When a freestanding NW (wire axis ∥ [111], D = 0.81 nm) of Ir (space group Fm-3m) (24 atoms per period) is calculated with r2SCAN meta-GGA (remark: magnetic here, unlike the bulk, perhaps spuriously; functionals differ widely on its moments; another spin state competes), the net sum of the atomic magnetic moments (per 24-atom cell) is 0.02 μB.